diamond cubic silicon, Clᵢ-C_Si associate, charge +1, atom: Si with 1 C at 1.93 Å, 1 Cl at 2.13 Å and 2 Si at 2.38 to 2.45 Å, 1.9 Å from the defect by PBEsol ΔSCF on r2SCAN geometries (remark: such values missed their lab check; one k-point can split like atoms by about 0.3 eV; the frozen core may make Si's shifts 10 to 20% too large) → Si 2p binding energy shift with respect to the pristine bulk 1.50 eV
(110) silicon with a nitrided SiO₂ dielectric, Si atom (bonded to 4 O at 1.60 to 1.63 Å; 2.4 Å into the amorphous SiO2 from the interface) in a stack by HSE06 ΔSCF (remark: atoms' shifts narrowly missed their lab check; one small model of the interface; the frozen core made Si's shifts 12% too large in test molecules; includes this model's interface dipole) → silicon 2p binding energy minus its average over the interior of the Si layer 3.46 eV